DFT results

PBEsol on r²SCAN geometries run on MoP (space group P-6m2), tin impurity atoms dissolved, Δμi ≤ 0 and vacancy E_f ≥ 0 as the only bounds on the rich limits, no limits from other compounds (remark: the same calculation in r2SCAN missed its lab check; this route is in doubt) finished: equilibrium activation energy Q for diffusion via Mo vacancies in the Mo-rich limit, measured from its lowest-energy site = 9.08 eV, activation energy for Mo-vacancy-mediated diffusion at equilibrium under P-rich conditions, referenced to the most stable site = 4.51 eV